Computed values

According to a search for surface states (r²SCAN+rVV10), chalcopyrite magnesium germanium diphosphide (remark: may differ on a face or cut of like energy) has a calculated portion of the bandgap spanned by surface states of 0.49 eV, a calculated band gap narrowing due to occupied surface states of 0.00 eV and a calculated extension of empty surface states into the gap from the conduction band edge of 0.49 eV.